DFT results

According to r²SCAN, hafnium silicide (Hf₂Si₃) (space group Pmmn) has a density of 8.89 g/cm³, a cohesive energy of 6.02 eV/atom and a states at Fermi level of 0.311 per eV per atom.
At the r²SCAN level, PbGe₂O₆ (space group P321) shows a density of 7.77 g/cm³, an energy above competing phases of 27 meV/atom and a cohesive energy of 4.59 eV/atom.
According to r²SCAN, Be6AsP3 (space group I41md) has a density of 2.71 g/cm³, an energy above competing phases of 5 meV/atom and a cohesive energy of 3.87 eV/atom.
According to r²SCAN, zinc gold indium oxide (Zn₂AuInO₄) (space group R3̄m) has a density of 7.95 g/cm³, an energy above competing phases of 11 meV/atom and a cohesive energy of 3.92 eV/atom.